Calculated properties

| compound | space group | system | theory | result | measured |
|---|---|---|---|---|---|
| CoNiO4Zn | Imma, orthorhombic | - | GGA-PBEsol | near-Fermi-level density of states (DOS, window half-width ≈ 0.4 eV) 0.358 states/eV per atom; spin polarisation in the vicinity of the Fermi level 64.36 %; largest on-site spin moment 0.796 μB | - |
| InN2Zr3 | P6_3/mmc, hexagonal | under 16 GPa | GGA-PBEsol | near-Fermi-level density of states (DOS, window half-width ≈ 0.4 eV) 0.462 states/eV per atom | - |
| SrAuIn | Pnma | +2.25% biaxial strain in the (001) plane, other dimensions held | GGA-PBEsol | near-Fermi-level density of states (DOS, window half-width ≈ 0.4 eV) 0.521 states/eV per atom; strain energy per atom 9.052 meV per atom; mean biaxial stress (tension positive) 2.387 GPa | - |
| ordered Hf0.5Zr0.5NbGa | I4mm, tetragonal | - | r²SCAN | near-Fermi-level density of states (DOS, window half-width ≈ 0.4 eV) 0.737 states/eV per atom; energy per atom referenced to the P4/mmm atomic arrangement -0.005 meV per atom | - |
| Al2CuIr2MnZr2 | Fmm2, orthorhombic | +2.25% (100) biaxial strain, out-of-plane dimension fixed | MS-PBEl | near-Fermi-level density of states (DOS, window half-width ≈ 0.4 eV) 0.379 states/eV per atom | - |
| CdLa6SiZn4 | Cmmm, orthorhombic | - | r²SCAN | near-Fermi-level density of states (DOS, window half-width ≈ 0.4 eV) 0.833 states/eV per atom; G_H 25.34 GPa; polycrystalline Young's modulus (Hill) 65.27 GPa; Poisson's ratio ν_H in the Hill approximation 0.288; longitudinal acoustic velocity (polycrystalline average) 3.661 km s⁻¹; transverse wave speed c_T in a polycrystalline solid 1.999 km s⁻¹ | - |
| P2Pt10SnTi | I4/mmm, tetragonal | - | optPBE-vdW | near-Fermi-level density of states (DOS, window half-width ≈ 0.4 eV) 0.576 states/eV per atom | - |
| MgNiPdSi2Sr | P2/m, monoclinic | - | HSE | near-Fermi-level density of states (DOS, window half-width ≈ 0.4 eV) 0.318 states/eV per atom | - |
| Pd12SbSn3 | Fmm2, orthorhombic | - | GGA-PBEsol | near-Fermi-level density of states (DOS, window half-width ≈ 0.4 eV) 0.442 states/eV per atom | - |
| Si2W | Pnma, orthorhombic | (001) biaxial strain, ε = +1.6% | GGA-PBEsol | near-Fermi-level density of states (DOS, window half-width ≈ 0.4 eV) 0.104 states/eV per atom; strain energy per atom 9.690 meV per atom; mean biaxial stress (tension positive) 6.715 GPa | - |
| Ni4Pb4Y3 | Immm, orthorhombic | - | DFT-LDA | near-Fermi-level density of states (DOS, window half-width ≈ 0.4 eV) 0.739 states/eV per atom | - |
| Pd3Te8 | R-3, rhombohedral | uniaxial [0001] strain of +2.4%, laterally clamped | r²SCAN | near-Fermi-level density of states (DOS, window half-width ≈ 0.4 eV) 0.524 states/eV per atom; strain energy per atom 4.947 meV per atom; uniaxial stress (+ tensile, − compressive) 2.451 GPa | - |
| LaMnP2Ru | I-4m2, tetragonal | - | vdW-DF3-opt1 | near-Fermi-level density of states (DOS, window half-width ≈ 0.4 eV) 0.705 states/eV per atom | - |
| AlMg5Pt6 | Immm, orthorhombic | - | AM05 | near-Fermi-level density of states (DOS, window half-width ≈ 0.4 eV) 0.231 states/eV per atom | - |
| bcc Fe | Im-3m, cubic | parallel spins | DFT-LDA | near-Fermi-level density of states (DOS, window half-width ≈ 0.4 eV) 1.082 states/eV per atom; spin polarisation in the vicinity of the Fermi level 26.89 %; largest on-site spin moment 1.982 μB | Fe (Im-3m): ordered moment 2.2 μB (for Fe, polarized neutron diffraction) |
| AlGa2N3Ti6 | C2/m, monoclinic | using the Zr6AlGa2N3 cell parameters | GGA-PBEsol | near-Fermi-level density of states (DOS, window half-width ≈ 0.4 eV) 0.630 states/eV per atom | - |
| Ga3In3PSb5 | Pmm2, orthorhombic | (001) biaxial strain, ε = -3.6% | r²SCAN | near-Fermi-level density of states (DOS, window half-width ≈ 0.4 eV) 0.325 states/eV per atom; strain energy per atom -2.971 meV per atom; mean biaxial stress (tension positive) -1.944 GPa | - |
| Rh2CuNiAl2 | Cmcm | - | HSE | near-Fermi-level density of states (DOS, window half-width ≈ 0.4 eV) 0.345 states/eV per atom | - |
| As4HfNi3PdZr2 | Pm, monoclinic | - | DFT-LDA | near-Fermi-level density of states (DOS, window half-width ≈ 0.4 eV) 0.367 states/eV per atom | - |
| BIn5P6 | C2/m, monoclinic | under 15 GPa | GGA-PBEsol | near-Fermi-level density of states (DOS, window half-width ≈ 0.4 eV) 0.337 states/eV per atom | - |
| Sn3U | P4/mmm, tetragonal | - | PBEsol+SOC | near-Fermi-level density of states (DOS, window half-width ≈ 0.4 eV) 1.369 states/eV per atom; largest on-site spin moment 1.386 μB; maximum on-site orbital magnetic moment (absolute value) 1.938 μB | - |
| NbRu3O8 | C2/m | at 5 GPa | MS-PBEl | near-Fermi-level density of states (DOS, window half-width ≈ 0.4 eV) 0.617 states/eV per atom | - |
| Hf2Zr2NbS10 | P3m1 | -0.5% biaxial strain in the (0001) plane | HSE06+D3(BJ) | near-Fermi-level density of states (DOS, window half-width ≈ 0.4 eV) 0.127 states/eV per atom | - |
| AuIn2 | Pnma, orthorhombic | (010) biaxial strain, ε = -2% | r²SCAN | near-Fermi-level density of states (DOS, window half-width ≈ 0.4 eV) 0.381 states/eV per atom; mean biaxial stress (tension positive) -1.321 GPa | - |
| OsPbTi | Cmcm, orthorhombic | - | v2-sregTM | near-Fermi-level density of states (DOS, window half-width ≈ 0.4 eV) 0.652 states/eV per atom | - |
| Ba3Cu6SiGe2 | C2/m | C2/m order with 56% unlike pairs | r²SCAN | near-Fermi-level density of states (DOS, window half-width ≈ 0.4 eV) 0.404 states/eV per atom; energy per atom referenced to the C2/m-ordered phase with 67% unlike pairs -0.029 meV per atom | - |
| Cu4In4Mg3Pb3 | C2/m, monoclinic | ordering with C2/m symmetry, 100% of pairs unlike | DFT-LDA | near-Fermi-level density of states (DOS, window half-width ≈ 0.4 eV) 0.350 states/eV per atom | - |
| PbSi4C | P3m1 | - | r2SCAN+rVV10 | near-Fermi-level density of states (DOS, window half-width ≈ 0.4 eV) 0.167 states/eV per atom | - |
| HfMoSn2Se8 | C2/m | - | mBEEF | near-Fermi-level density of states (DOS, window half-width ≈ 0.4 eV) 0.372 states/eV per atom; spin polarisation in the vicinity of the Fermi level 42.84 %; largest on-site spin moment 1.842 μB | - |
| Al2As4InN7 | R3m, rhombohedral | - | DFT-LDA | near-Fermi-level density of states (DOS, window half-width ≈ 0.4 eV) 0.203 states/eV per atom | - |
| AgInIrMg | P4_2/mmc, tetragonal | - | DFT-LDA | near-Fermi-level density of states (DOS, window half-width ≈ 0.4 eV) 0.393 states/eV per atom | - |
| Al2Fe3Si4 | Cmcm, orthorhombic | - | HISS | near-Fermi-level density of states (DOS, window half-width ≈ 0.4 eV) 0.115 states/eV per atom | - |